{"compound": "Nb8RuAl3C4", "space_group": "Imm2", "system": "neutral niobium vacancy (site 2 of 4), supercell size: 32 atoms, reference: pure elements", "method": "SevenNet-0 (machine-learned potential)", "E_f [eV]": 3.37}
{"compound": "Rh2AgZn3", "space_group": "Cmmm", "system": "neutral silver-on-zinc antisite defect (14-fold site), supercell size: 24 atoms, reference: pure elements", "method": "HSE06", "remark": "doubtful: it includes the strain energy of another functional's geometry", "E_f [eV]": 1.56}
{"compound": "Ba4PtPd2", "space_group": "I-42d", "system": "neutral platinum vacancy, supercell size: 28 atoms, reference: pure elements", "method": "MACE-MPA-0 (machine-learned potential)", "E_f [eV]": 1.41}
{"compound": "Hf3NbS8", "space_group": "P-3m1", "system": "neutral interstitial niobium, supercell size: 36 atoms, reference: pure elements", "method": "SOGGA", "remark": "doubtful: it includes the strain energy of another functional's geometry", "E_f [eV]": -2.10}